DFT results

1. B₂FeRh₅Ti₂ (P4/mbm, no. 127): r2SCAN magnetization M 0.4 Bohr magnetons per atom [experiment: saturation moment per atom 0.23 μB (5 K, at 7 T)]
2. GeIn₂S₅ (P1̄, no. 2): r²SCAN+rVV10 magnetization M 0.0 Bohr magnetons per atom
3. N₃TaZr (Ibca, no. 73): r2SCAN magnetization M 0.0 Bohr magnetons per atom
4. ferric fluoride (P6/mmm, no. 191): r2SCAN magnetization M 0.0 Bohr magnetons per atom
5. O₂Sc₂Sr (P4/nmm, no. 129): r2SCAN (remark: the magnetic order is undecided) magnetization M 0.1 Bohr magnetons per atom
6. GaLaTe₃ (Cmcm, no. 63): r²SCAN+rVV10 magnetization M 0.0 Bohr magnetons per atom
7. O₆RaSnW (Cmcm, no. 63): r2SCAN magnetization M 0.0 Bohr magnetons per atom
8. O₆SiSn₂ (Pnnm, no. 58): r²SCAN+rVV10 magnetization M 0.0 Bohr magnetons per atom